First-principles data

Crystal  Symmetry  System  Theory  Result
W2NbZrC2  Pm  -  r2SCAN+rVV10  D(E) averaged from about 0.2 eV below to about 0.2 eV above E_F 0.380 states/eV per atom
RuV2  P-3m1  in the Ta2Ru lattice  DFT (PBEsol)  electrical resistivity at 300 K 41.5 μΩ cm
Mo3NbZr2  R-3m  -  DFT (PBEsol)  mean atomic volume 18.2 A^3/atom
ordered Mg0.2Cd0.2Zn0.6Te  Imm2  -  DFT (r2SCAN)  heat of formation -0.65 eV per atom
CdLi2SiS2Te2  Fmm2  -  SevenNet-0+D3(BJ) (machine-learned potential)  heat of formation -0.76 eV per atom
PtNbGe  P2_1/m  -  DFT (PBEsol)  mean atomic volume 15.9 A^3/atom
InAl2Ga2PAs4  Cm  -  hybrid DFT (HSE06)  mean atomic volume 23.4 A^3/atom
FeCsF6  R-3m  in the CsOsF6 lattice  hybrid DFT (HSE06)  minimum optical phonon frequency ω_min at the Γ point (imaginary modes negative) 21.63 1/cm